{"compound": "SiO2 on the polar faces of 4H-SiC", "system": "Si atom (bonded to 4 C at 1.91 to 2.01 Å; 2.8 Å from the defect's centre; 1.1 Å into the 4H-SiC from the interface at the C face (000-1) of 4H-SiC) at an O vacancy (charge 0; 0.7 Å into the amorphous SiO2 from the interface at the C face (000-1) of 4H-SiC) in a stack", "method": "r²SCAN ΔSCF on HSE06 geometries", "remark": "atoms' shifts narrowly missed their lab check; one small model of the interface; the frozen core made Si's shifts 12% too large in test molecules", "Si 2p core-level shift relative to the same atom in the defect-free structure [eV]": 0.38}
{"compound": "SiO2 on Si(001) (model 3)", "system": "Si atom (bonded to 1 O at 1.64 Å, 1 N at 1.71 Å and 2 Si at 2.29 to 2.34 Å; bonded to the added N; 2.5 Å into the Si from the interface) at a regular Si-Si bond with added NH (charge 0; 1.2 Å into the Si from the interface) in a stack", "method": "r²SCAN ΔSCF on HSE06 geometries", "remark": "atoms' shifts narrowly missed their lab check; one small model of the interface; the frozen core made Si's shifts 12% too large in test molecules", "Si 2p core-level shift relative to the same atom in the defect-free structure [eV]": 0.50}
{"compound": "Hf₀.₅Zr₀.₅O₂ (orthorhombic, (100) orientation) on SiO₂ (amorphous)", "system": "Si atom (bonded to 3 O at 1.63 Å and 1 Si at 2.39 Å; 1.4 Å from the defect's centre; 3.3 Å into the amorphous SiO2 from the interface) at an O vacancy (charge 0; 3.0 Å into the amorphous SiO2 from the interface) in a stack", "method": "HSE06 ΔSCF", "remark": "atoms' shifts narrowly missed their lab check; one small model of the interface; the alloy is an ordered stand-in; the frozen core made Si's shifts 12% too large in test molecules", "Si 2p core-level shift relative to the same atom in the defect-free structure [eV]": -0.71}
{"compound": "pseudomorphic Si₀.₅Ge₀.₅ layer on the Si(001) substrate", "system": "Si atom (bonded to 2 Si at 2.33 to 2.36 Å and 2 Ge at 2.39 to 2.43 Å; 3.9 Å from the defect's centre; 4.9 Å into the Si0.5Ge0.5 from the interface) at a Si vacancy (charge -1; spin moment 1 μB; 7.7 Å into the Si0.5Ge0.5 from the interface) in a stack", "method": "HSE06 ΔSCF", "remark": "atoms' shifts narrowly missed their lab check; one small model of the interface; the mean of any spin-split line; the frozen core made Si's shifts 12% too large in test molecules", "Si 2p core-level shift relative to the same atom in the defect-free structure [eV]": -0.37}